band alignment in G0W0 (on r²SCAN's bands) gives AgZn3GaS5(021) (P1) (remark: a learned potential puts a cut that couldn't be used 0.08 J/m² lower) a G₀W₀ ionisation potential (IP) of 7.11 eV and a G0W0 electron affinity of the most stable surface of 4.02 eV. band alignment in G0W0 (on r²SCAN's bands) gives the (100) surface of Pb3GeTe4 (Pm-3m) (remark: from the mean of two faces 0.6 eV apart; the crystal distorts in a learned potential) a G₀W₀ ionisation potential (IP) of 4.96 eV and a G0W0 electron affinity of the most stable surface of 4.22 eV. Experimentally, Y2O3 (Ia-3) has an electron affinity of 1.84 eV. band alignment in G0W0 (on r²SCAN's bands) predicts that B-type yttrium sesquioxide(010) has a G₀W₀ ionisation potential (IP) of 6.23 eV and an electron affinity from one-shot GW of -0.03 eV. band alignment in G0W0 (on r²SCAN's bands) gives ordered inverse spinel magnesium indate(001) (P4122) (against: water) (remark: about 0.4 eV more on a face of like energy) a G₀W₀ ionisation potential (IP) of 7.68 eV, an electron affinity from one-shot GW of 4.04 eV and an O₂/H₂O redox energy at pH 7 relative to the G0W0 quasiparticle VBM of 2.43 eV. G₀W₀@r²SCAN, with the vacuum from r²SCAN gives distrontium titanate(111) (Pbam) (atoms: as cut) a G₀W₀ ionisation potential (IP) of 6.54 eV and an electron affinity from one-shot GW of 1.81 eV. band alignment in G0W0 (on r²SCAN's bands) predicts that SrBiO3(100) (P21/c) (remark: about 0.8 eV more on a face of like energy) has a G₀W₀ ionisation potential (IP) of 5.01 eV and a G0W0 electron affinity of the most stable surface of 3.71 eV. band alignment in G0W0 (on r²SCAN's bands) gives the (130) surface of Mg2ZnO3 (Immm) a G₀W₀ ionisation potential (IP) of 6.64 eV and a G0W0 electron affinity of the most stable surface of 0.92 eV. band alignment in G0W0 (on r²SCAN's bands) gives a (001)-oriented surface of Zn2(BO3)(OH) (P21) (remark: about 1.3 eV less on a face of like energy) a G₀W₀ ionisation potential (IP) of 9.02 eV and an electron affinity from one-shot GW of 2.80 eV. band alignment in G0W0 (on r²SCAN's bands) predicts that ScSeS(011) (P-1) has a G₀W₀ ionisation potential (IP) of 6.55 eV and a G0W0 electron affinity of the most stable surface of 4.60 eV. band alignment in G0W0 (on r²SCAN's bands) predicts that the (10-1) surface of Ba2SiTe4 (P21/m) has a G₀W₀ ionisation potential (IP) of 5.04 eV and an electron affinity from one-shot GW of 2.72 eV. band alignment in G0W0 (on r²SCAN's bands) gives Pb3TeSe2(10-12) (P-3m1) (remark: about 0.5 eV less on a face of like energy) a G₀W₀ ionisation potential (IP) of 5.20 eV, an electron affinity from one-shot GW of 4.24 eV, a VBO for holes coming from GaAs (G₀W₀, most stable face) of -0.54 eV and a G0W0 barrier min(Φe, Φh) for injection from GaAs of -0.54 eV. band alignment in G0W0 (on r²SCAN's bands) predicts that a (001)-oriented surface of NbO(AsO4) (P4/n) has a G₀W₀ ionisation potential (IP) of 10.74 eV and a G0W0 electron affinity of the most stable surface of 5.39 eV. band alignment in G0W0 (on r²SCAN's bands) gives ScIn3S6(11-20) (R3) (atoms: as cut) a G₀W₀ ionisation potential (IP) of 7.57 eV and an electron affinity from one-shot GW of 5.10 eV. band alignment in G0W0 (on r²SCAN's bands) gives Cd3BeTe4(110) (I-42m) a G₀W₀ ionisation potential (IP) of 6.33 eV and an electron affinity from one-shot GW of 3.97 eV. band alignment in G0W0 (on r²SCAN's bands) gives SbSiTe3(0001) (R-3) a G₀W₀ ionisation potential (IP) of 5.28 eV and a G0W0 electron affinity of the most stable surface of 4.27 eV. G₀W₀@r²SCAN, with the vacuum from r²SCAN gives the (100) surface of CaO3 (Aea2) a G₀W₀ ionisation potential (IP) of 6.82 eV and an electron affinity from one-shot GW of 0.78 eV.